Calculated properties

- wurtzite CdO in P63mc, (11-20) surface, 3.6 Å film: HSEsol ionization potential (IP) 7.01 eV
- TaNb3Ir5 in Imm2: DFT-PBEsol formation energy -0.51 eV/atom
- InSn(110) surface in I41/amd, 6.9 Å thin film: DFT (r2SCAN) work function 4.13 eV
- CsNa2CuO2 in I4/mmm, neutral Cs vacancy, 30-atom cell: DFT-PBEsol total spin magnetic moment of the cell 1 Bohr magnetons, maximum atom-resolved spin moment 0.098 Bohr magnetons
- AlSe in P63mc, sheet, 4 layers: DFT (r2SCAN) ionization potential (IP) 5.58 eV
- Mg2NF(001) surface in I41/amd, 5.0 Å thin film: MS-B86bl electron affinity χ 2.09 eV
- Sc4PtAu3 in Pmmm: HISS density of states within about 0.4 eV of the Fermi energy 0.453 states/eV per atom
- Ta2Ni3 in P4/nmm: DFT-PBEsol compression modulus 234 GPa
- ScCu2O4 in I41/a, neutral vacant Sc site (VSc), 28-atom host supercell, chemical potentials taken from the elemental phases: DFT-PBEsol ΔE_f 10.21 eV
- InGa5N6(100) surface in C2, 14.6 Å thin film: TASK calculated band gap E_g 2.14 eV
- CrPS3Te in C2/m, 2D form, 2-layer-thick film: DFT (LDA) maximum atom-resolved spin moment 2.611 Bohr magnetons
- KHgS in C2/m: DFT (r2SCAN) shortest interatomic contact 2.681 Å
- Ru4Rh3(0001) surface in P63/m, 6.4 Å thin film: HSE12 calculated band gap E_g 0.00 eV
- BaCd2 in Imma, Sr-for-Ba substitution (SrBa), 1 out of 8: HSEsol density of states within about 0.4 eV of the Fermi energy 0.633 states/eV per atom
- 24R-SiC in R3m, F-for-C substitution (FC) (site 1 of 8), with 12.5% fluorine: DFT (r2SCAN) ΔV/V (per-atom volumes) 10.45 %
- HfZrTa2Si2(100) surface in I4mm, 3.8 Å thin film: r²SCAN+SOC density of states within about 0.2 eV of the Fermi energy 1.236 states/eV per atom
- SnSb2Te4 in R-3m, Hf-for-Sb substitution (HfSb), 1 out of 8: r²SCAN+rVV10+SOC (remark: doubtful: it includes the strain energy of another functional's geometry) ΔE_sub -1.59 eV
- Sc5Ru4Ga in P4/mmm, Cd-for-Ga substitution (CdGa), 1 out of 4: r²SCAN-L (remark: doubtful: it includes the strain energy of another functional's geometry) ΔE_sub 0.71 eV
- Sb2Se2Te in R-3m, As-for-Sb substitution (AsSb), 1 out of 14: r²SCAN+rVV10 ΔE_sub 0.43 eV
- Li2PbGeS3Se in Cm, (010) surface, 18.4 Å film: hybrid DFT (HSE06) ionization potential (IP) 5.67 eV
- MgAl2S4 in I-42m: DFT-PBEsol compression modulus 44 GPa
- TaNbVWTe8 in Cm: rVV10 magnetic moment per atom 0.14 μ_B/atom
- Ba3PbCu4Te8 in I4mm: DFT-PBEsol average volume per atom 29.1 Å3/atom
- Ag2CuSnS4 in I-4, Al-for-Sn substitution (AlSn), 1 out of 4: DFT-PBEsol density of states within about 0.4 eV of the Fermi energy 0.551 states/eV per atom